Q: What does LDA give for In2Ge2Ga2Te5Se [Amm2] (remark: doubtful: it includes the strain energy of another functional's geometry)?
A: The excess enthalpy over a mechanical mixture of I4mm InGeGaTe3 and I4mm InGeGaSe3 is 14.41 meV per atom.

Q: What does WC give for In2Ge2Ga2TeSe5 [Amm2] (remark: doubtful: it includes the strain energy of another functional's geometry)?
A: The excess enthalpy over a mechanical mixture of I4mm InGeGaTe3 and I4mm InGeGaSe3 is -4.637 meV per atom.